Simulation summary

When a sheet of ordered InSe<sub>0.5</sub>S<sub>0.5</sub> (R3m) (3 layers thick) is calculated with r2SCAN+D3(BJ), the average nearest-neighbor distance ⟨d<sub>NN</sub>⟩ is 2.583 Å, the thickness excluding van der Waals radii is 21.80 Å and the average interlayer spacing is 8.290 Å.

When a (100)-oriented ordered Mo<sub>0.5</sub>W<sub>0.5</sub>Si<sub>2</sub> surface (Cmmm) (9.0 Å thick film) is calculated with optB86b-vdW (remark: doubtful: it includes the strain energy of another functional's geometry), the surface energy is 2.54 J m-2.

We ran hybrid DFT (HSE06) on a (11-20)-oriented Al<sub>2</sub>BAs<sub>3</sub> surface (P3m1) (3.8 Å thick film) and found that its CBM depth below vacuum is 3.63 eV.

We ran MACE-MPA-0 (machine-learned potential) on a (11-20)-oriented RhAl<sub>3</sub> surface (P-6m2) (8.7 Å thick film) and found that its surface energy is 1.34 J m-2.

When the (11-20) surface of LiCuCl2 (P3m1) (7.8 Å film) is calculated with PBEsol+D3(BJ), the IP is 4.70 eV.

We ran DFT-LDA on a (101)-oriented rutile GeO<sub>2</sub> surface (P4<sub>2</sub>/mnm) (4.8 Å thick film) and found that its IP is 9.09 eV.

When Mo<sub>2</sub>WO<sub>9</sub> (P-3m1) is calculated with PET-OMAD-S (machine-learned potential), the compression modulus is 221 GPa.

We ran DFT (PBE) on a (0001)-oriented trigonal Te surface (13.9 Å thick film) and found that its WF is 4.54 eV. Experiment gives Te (P3121) a work function of 4.7 eV (polycrystal, preferred literature value).